Calculated properties

Ba₂MgB₂S₆ (C2/m), (100) facet, 9.9 Å thick film; PET-MAD-S 1.6 (machine-learned potential); surface energy: 0.47 J/m2
TiVInC (P63mc), (11-20) surface, 7.6 Å film; DFT (r2SCAN); surface energy: 2.25 J/m2
Ti3MoGa2 (Cmmm), (010) surface, 12.9 Å film; DFT (r2SCAN); surface energy: 1.71 J/m2
IrCoGe2 (Fm-3m), (110) surface, 6.3 Å film; optB86b-vdW+SOC (remark: doubtful: it includes the strain energy of another functional's geometry); surface energy: 0.89 J/m2
FeZn2 (Cmcm), (001) surface, 6.3 Å film; DFT (r2SCAN); surface energy: 1.36 J/m2
Ca₂Mg₂Cu (R3̄m), (112̄0) facet, 10.4 Å thick film; BLYP (remark: doubtful: it includes the strain energy of another functional's geometry); surface energy: 0.44 J/m2
Cu₂CdGeS₃Te (Cm), (010) facet, 11.9 Å thick film; PET-OMAD-S+D3(BJ) (machine-learned potential); surface energy: 0.85 J/m2
ZrNb₂CrC₄ (R3m), (112̄0) facet, 6.3 Å thick film; DFT (PBEsol); surface energy: 3.07 J/m2